[HISS] H added to a regular As-As bond near the interface of Al2O3 on the As-terminated (001) face of In0.5Ga0.5As, 1.2 Å into the In0.5Ga0.5As from interface 2, the lower As-terminated (001) face of In0.5Ga0.5As against Al2O3 (remark: one site in one model; the passivant doesn't stay bonded at the defect; includes a wider rearrangement of the stack; the same calculation in HSE06 missed its lab check): E(+1/-1) − EV, with EV of In0.5Ga0.5As = 0.77 eV